Calculated properties

Calculations on Ag2O6TeZn2 [No. 12] with TPSSh yield a computed direct band gap of 1.576 eV. With MACE-MPA-0 (machine-learned potential), we obtain for Al4NbTi3 [No. 6] a lowest optical-branch frequency at the BZ center (negative for an imaginary mode) of 131.6 cm⁻¹. With LAK, we obtain for CsInNbTe4Tl [No. 23] a computed direct band gap of 1.446 eV. With GGA-PBEsol, we obtain for TiTaCr4 [F-43m] (remark: without LO-TO splitting) a highest phonon wavenumber at q = 0 (without LO–TO splitting) of 429 cm⁻¹. Calculations on Ti2V [No. 63] with MACE-MPA-0 (machine-learned potential) (remark: without LO-TO splitting) yield a highest phonon wavenumber at q = 0 (without LO–TO splitting) of 219 cm⁻¹. With v2-sregTM, we obtain for OSeZn2 [No. 122] a reciprocal of the direction-averaged inverse hole effective mass of 0.358 m_0. Calculations on Co2RhSiY2 [No. 12] with GGA-PBEsol yield an incompressibility of 148 GPa. Calculations on K2MgGeSe4 [I-42m] with MS-B86bl yield a heat of formation of -0.98 eV per atom. Calculations on Ba2GeMg4Si3Sr2 [No. 107] with r²SCAN (remark: without LO-TO splitting) yield a highest phonon wavenumber at q = 0 (without LO–TO splitting) of 293 cm⁻¹. With HSE, we obtain for Ti3Co [Immm] (+1.5% shear strain between [100] and [001]) a lowest optical-branch frequency at the BZ center (negative for an imaginary mode) of 157.5 cm⁻¹. With SOGGA, we obtain for Cd9Li [P4/mmm] a V/N of 19.9 A^3/atom. With GGA-PBEsol, we obtain for strontium metavanadate [No. 12] (6 GPa) a static k value of 23.5.